Compound	Space group	System	Theory	Remark	Result
InAlO3	R-3c	-	DFT (PBE)	-	ΔHf -2.2 eV atom⁻¹
C14 Mg2Ca	-	(10-10) surface, 10.8 Å film	DFT (PBE)	doubtful: it includes the strain energy of another functional's geometry	surface energy σ 0.7 J/m²
monoclinic Pt2PdMgN3F3	Pm	-	PET-MAD-S 1.6 (machine-learned potential)	-	V/N 13 Å³ per atom
orthorhombic Sn2SiGeO8	Immm	-	MACE-MPA-0 (machine-learned potential)	-	elastic-constant Debye temperature TD 643.4 K